DFT results

## titanium substituting for aluminum at the Σ9 (221)[1-10] symmetric tilt grain boundary in CsCl-type RuAl, solute on the Al site 1.7 Å away from the interface plane, boundary area of 0.80 nm² per solute atom
r2SCAN meta-GGA results
remark: not checked against measurements
ΔE_seg from a substitutional site in bulk RuAl (negative = attractive): 0.10 eV

## Al in place of Ru at the RuAl(110) / TiN(111) (Ti-terminated) coincidence interface, one antisite atom per 1.64 nm², 13:21 coincidence of surface cells, 11.3° rotation, TiN strained by 1.7% and -1.2%
DFT (PBEsol) results
remark: not checked against measurements; an idealized interface, with no sites tried inside the TiN
lowest segregation energy, referenced to a substitutional site in bulk RuAl (negative values favour segregation): -0.16 eV